According to DFT-r2SCAN, Mn4Fe2Ga3 (space group P-3m1) has a net magnetic moment μ of 2.10 μ_B/atom. According to DFT-r2SCAN, Ni$_{2}$IrSe$_{4}$ (space group Imma) has a net magnetic moment μ of 0.02 μ_B/atom. According to DFT-r2SCAN, Ti$_{2}$VCoIr$_{2}$Al$_{2}$ (space group P-4m2) has a net magnetic moment μ of 0.50 μ_B/atom. At the DFT-r2SCAN level, La$_{3}$Co$_{3}$Bi (space group P2$_{1}$/m) shows a net magnetic moment μ of 0.00 μ_B/atom. According to DFT-r2SCAN, ZrTi$_{2}$Te (space group Cmcm) has a net magnetic moment μ of 0.00 μ_B/atom. According to r²SCAN+U, NiFeGaO$_{4}$ (space group Imma) has a net magnetic moment μ of 0.43 μ_B/atom. At the DFT-r2SCAN level, K$_{3}$Ca$_{2}$TcO$_{6}$ (space group C2/m) shows a net magnetic moment μ of 0.00 μ_B/atom. According to DFT-r2SCAN, NH$_{4}$PdCl$_{3}$ (space group P-4m2) has a net magnetic moment μ of 0.00 μ_B/atom. According to r²SCAN+U, RbMn2PuI8 (space group P-3) has a net magnetic moment μ of 1.25 μ_B/atom. At the DFT-r2SCAN level, Fe8Sn (space group I4/mmm) shows a net magnetic moment μ of 2.40 μ_B/atom. At the DFT-r2SCAN level, HfFeAs (space group Pnma) shows a net magnetic moment μ of 0.00 μ_B/atom. At the DFT-r2SCAN level, BiTiRuO$_{6}$ (space group P312) shows a net magnetic moment μ of 0.00 μ_B/atom. At the r²SCAN+U level, RbNaNpCl$_{5}$ (space group C2/c) shows a net magnetic moment μ of 0.50 μ_B/atom. At the r²SCAN+U level, Li$_{4}$ScCrO$_{6}$ (space group C2) shows a net magnetic moment μ of 0.08 μ_B/atom. According to DFT-r2SCAN, Mn$_{2}$Rh$_{3}$In (space group Cmmm) has a net magnetic moment μ of 0.00 μ_B/atom. According to DFT-r2SCAN, V$_{6}$Ru$_{5}$Ir (space group P2/m) has a net magnetic moment μ of 0.00 μ_B/atom.